O interstitial in a metal–insulator–metal stack of amorphous Al₂O₃ with Mo(110) electrodes, 3.8 Å from the electrode's outermost atomic layer at interface 1, in the amorphous Al₂O₃, 8.9×10¹³ cm⁻² | HSE06 hybrid DFT (remark: one site in one model; includes another atom's leaving its site; includes a wider rearrangement of the stack; another form of the defect shifts it differently; only its sign was checked against measurements) | electron Schottky barrier shift (positive if the effective work function rises): -0.02 eV
wurtzite gallium nitride (P6₃mc, no. 186), W interstitial, overall spin moment 0 μB when the defect charge is +4, 1 μB when it is +3, metastable arrangement when it is +4 | HISS + one-dimensional multiphonon theory with HSE06 coupling (remark: the repulsion is overstated; depends on where the coupling is taken; such values missed their lab check badly, and real capture can be far faster) | direct non-radiative multiphonon capture cross-section for holes at room temperature, defect initially in charge state +3: 1.5e-22 cm²